Computed values

harmonic transition-state theory on RPBE//rev-vdW-DF2 gives the surface reaction Ti(C2H4)F3_ads → TiF3_ads + C2H4_ads on Al3Ti(110), Al termination a 200 °C forward rate constant, log10(k/s⁻¹) of 4.8, a 300 °C forward rate constant, log10(k/s⁻¹) of 6.3, a 400 °C forward rate constant, log10(k/s⁻¹) of 7.3 and a 300 °C reverse rate constant per site at unit coverages, log10(k/s⁻¹) of 11.9.

ωB97M-V//ωB97X-D3(BJ) gives bond cleavage in gaseous TaH5⁻ yielding TaH4⁻ and a neutral H atom (remark: not checked against measurements) a dissociation energy at 0 K of 2.74 eV.

PBE0-D3(BJ)//ωB97X-D3(BJ) gives the gas-phase ion-pair formation e⁻ + InCpMe2 → InCpMe⁺ + CH3⁻ + e⁻ (remark: not checked against measurements) a thermochemical reaction threshold ΔE(0 K) of 8.34 eV.

PBEsol gives the band of the Ge-Si stretch of SiH2 bonded to Ge and Si (one mode per cell) at the reacting site after the step Si2H6(g) → Si2H5* + H* (at neighbouring atoms of two dimers in one row (bare Ge and bare Ge)) on bare germanium (001) surface with a 2×1 reconstruction (A_cell = 2.6 nm²) (remark: not checked against measurements; the product may have lower forms; rough, from few k-points) an infrared band strength per cell, summed over the two in-plane axes of 0.6 km/mol.

transition-state theory on HSE06-D3(BJ)//r2SCAN+rVV10 gives the reaction O-H* + MoOCl4 → O-MoOCl3* + HCl at a full inhibitor layer of bis(dimethylamino)dimethylsilane (bound by SiMe2(NMe2)2 + H* → SiC4H12N* + C2H7N; 2.1 per nm²) on non-crystalline SiO2 with 4.1 surface OH groups per square nanometer (lateral cell area 1.45 nm², under 10 Pa of gas) (remark: not checked against measurements; its electronic state is in doubt; one patch of a glass that a learned potential made; the adsorbed precursor is ionized, so this holds only at about one per cell; the slab has a lower form; with estimated vibrations) a log10 of the site-normalised net rate (s⁻¹) at 250 °C, parallel reactions not considered of -6.2, a log10 of the site-normalised net rate (s⁻¹) at 400 °C, parallel reactions not considered of -5.0 and a log10 of the site-normalised net rate (s⁻¹) at 550 °C, parallel reactions not considered of -4.2.

PBEsol + Boltzmann transport with a constant mean free path predicts that hexagonal AlNiZr (P-62m, No. 189) (relaxed using the r2SCAN functional) (remark: not checked against measurements) has a transverse orbital magnetoresistance Δρ/ρ at Bλ = 100 T nm (averaged over three axes) of 0.75 %, a transverse orbital magnetoresistance Δρ/ρ at Bλ = 1000 T nm (averaged over three axes) of 25 %, a relative resistivity change from orbital motion in a longitudinal magnetic field, averaged over three axes at Bℓ = 100 T nm of 0.32 % and a relative resistivity change from orbital motion in a longitudinal magnetic field, averaged over three axes at Bℓ = 1000 T nm of 13 %.

r2SCAN+rVV10 predicts that H2S on the bare nickel (100) surface (coverage 1.04 per nm², reacted: split into S (on Ni) and 2 × H (on Ni), 2 S-H bonds opened) (remark: this method missed its lab check; other products may be lower) has a reactive adsorption energy from the gas (negative if exothermic) of -4.13 eV.

one-shot HSE06 on r2SCAN+rVV10 orbitals and geometries predicts that an isolated slab with 6 metal-atom layers built from bulk P21/c Hf0.5Zr0.5O2 in the (100) orientation (hafnium and zirconium occupying alternate planes, 1 H2O added to each face of the 27 Å² cell) (remark: not checked against measurements; sensitive to the arrangement of H; the k-mesh can miss a band edge) has an E_vac − E_CBM(bulk) averaged over both faces of 2.20 eV.

r2SCAN ΔSCF on r2SCAN+rVV10 geometries predicts that an O atom (in C3H5O2; bonded to C, and to Hf of the surface; one of 2 alike) of reacted EtCOOH (split into C3H5O2 (on Hf) and H (on O)) on surface-hydroxylated m-HfO2(-111) (2.3 OH_t and 2.3 OH_br per nm²) (θ = 0.76 nm⁻²) (remark: not checked against measurements; other products may be lower) has a core-level O 1s binding-energy shift (relative to O bonded to C in gaseous EtCOOH) of -0.94 eV, an initial-state part of the O 1s shift (relative to O bonded to C in gaseous EtCOOH) of 0.83 eV and a final-state (screening) part of the O 1s shift (relative to O bonded to C in gaseous EtCOOH) of -1.77 eV.

RPBE ΔSCF on r2SCAN+rVV10 geometries gives a surface Ru atom (bonded to 6 Al and 4 Ru, and to Cl of the adsorbate; level with the adsorbate-free surface's top heavy atom; one of 2 alike) beside reacted MoCl5 (split into Cl4Mo (on Al and Ru) and Cl (on Al and Ru)) on bare RuAl(110) surface (θ = 1.00 nm⁻²) (remark: its lab check passed, but had no case like this; other products may be lower) a ΔEB(Ru 3d5/2) relative to the substrate line of -0.06 eV.

r2SCAN+rVV10 with HSE06 band edges gives titanium on the zinc site in zinc telluride (remark: spin-orbit coupling matters here, and is left out; less sure for a partly filled d or f shell; a charge may not be stable; this method missed its lab check) a (2+/+) charge transition level above the VBM of 0.18 eV, a (2+/+) charge transition level below the CBM of 2.14 eV, a (0/-) charge transition level above the VBM of 2.32 eV and a (0/-) charge transition level below the CBM of 0.00 eV.

r2SCAN+rVV10 predicts that the reaction Si-O + H2O → Si-OH + H-O of one molecule with one Si-O bond in phosphorus-doped oxide (PSG) with 1 P per 8 Si (Si32P4O74 cell) (a single typical 1.62 Å bond between the attacked Si (bound to 4 O) and the leaving O (bound to 2 Si, bond angle 148°)) (remark: this method missed its lab check on reaction energies; the glass is a bond-switching model) has an energy of reaction from the separated gas molecule and glass, negative when energetically favored of 0.41 eV.